Computed values

Crystal & Symmetry & System & Method & Remark & Result & lab value \\
\hline
GeSb2Se2Te2 & R3m & - & LDA & - & bulk modulus B 46 GPa & - \\
ε-Fe (11$\bar{2}$0) & - & 3.6 Å film & PBE & doubtful & E$_{vac}$ − E$_{F}$ 3.74 eV & Fe (Im-3m): work function = 4.7 eV (approximate value, photoelectric) \\
ZrTi5N6 & C2/m & (100) surface, 12.8 Å film & LDA & doubtful: it includes the strain energy of another functional's geometry & surface formation energy 2.02 J/m^2 & - \\
Cd$_{3}$Hg$_{2}$Zn$_{2}$Te$_{7}$ & R3m, #160 & - & PBE & - & length of lattice vector a 4.600 Å; lattice constant c 79.03 Å & - \\
NbVO$_{4}$ & I4$_{1}$md, #109 & - & MACE-MPA-0 (machine-learned potential) & - & volume per atom 11.6 Å³/atom & - \\
W$_{2}$V$_{2}$S$_{5}$Te$_{3}$ & Cm, #8 & - & PBE+D3(BJ) & - & volume per atom 19.3 Å³/atom & - \\
ordered Hg$_{0.8}$Zn$_{0.2}$Te (11$\bar{2}$0) & R3m, #160 & 9.1 Å film & HSE06 & - & EA 4.00 eV & - \\
Pb$_{2}$HfTiO$_{6}$ & Pmm2, #25 & O-site Cl (Cl$_\text{O}$) (next to 1 Hf and 1 Ti), 16.7% Cl & r2SCAN & doubtful & total spin moment per cell 0.982 μB; largest local spin magnetic moment μ$_{spin}$ 0.779 μB & - \\